Calculated properties

Pt4Ni3Pd3Cu2 in I4/mmm by PBEsol (remark: doubtful) => net spin moment 0.28 Bohr magnetons per atom
Sn3S2Se4 in C2/m by rev-vdW-DF2 => heat of formation -0.39 eV/atom
SrPbSe2 in P4/mmm, (110)-oriented surface, 18.4-Å-thick slab by r2SCAN => ionisation energy 4.38 eV
ZrTiSi in I4/mmm, (001)-oriented surface, 7.3-Å-thick slab by r2SCAN+SOC => electron work function 3.19 eV
Sr2MgPd3Ge4 in C222, Ba substituting for Sr, 1 in 6 by r2SCAN => substitutional energy 0.19 eV
δ-yttrium dihydride by LDA => compression modulus 92 GPa [observed: bulk modulus 86.4 GPa]
quaternary Heusler MnRhCoSn in F-43m, (110)-oriented surface, 8.6-Å-thick slab by r2SCAN => density of states within about 0.2 eV of the Fermi energy 0.453 states/eV per atom, degree of spin polarisation around E_F 12.21 %, largest on-site spin moment 4.076 μB
KCNSe in P21/c, (010)-oriented surface, 7.5-Å-thick slab by HSE06 => theoretical band-gap energy 4.66 eV
Hg3ZnS2Se2 in Cmm2, neutral sulfur vacancy, relative to the pure elements, supercell of 32 atoms by LDA (remark: doubtful: it includes the strain energy of another functional's geometry) => ΔE_f 2.28 eV
CdGeAsP in P1 by PBEsol => theoretical band-gap energy 0.00 eV
Ba3TaSn2O9 in P4/mmm, neutral native tantalum interstitial, supercell of 30 atoms by PBEsol => density of states within about 0.4 eV of the Fermi energy 0.087 states/eV per atom
antifluorite Li6CoO4 by DD-RSH-CAM => theoretical widest gap in the density of states around E_F 6.206 eV, theoretical HOMO-LUMO gap 6.206 eV, largest on-site spin moment 2.713 μB
InAl3P3As in Pm by HSE06 => cell volume per atom 22.2 A^3/atom
PbCdOCl2 in P21/c, (010)-oriented surface, 12.0-Å-thick slab by PBEsol => surface formation energy 0.18 J m-2
Mn2Fe2Ni3 in Imm2 by MACE-MPA-0 (machine-learned potential) => heat of formation 0.02 eV/atom
Fe2Co3Ga in P-3m1, (10-10)-oriented surface, 6.9-Å-thick slab by LDA (remark: doubtful) => degree of spin polarisation around E_F -43.82 %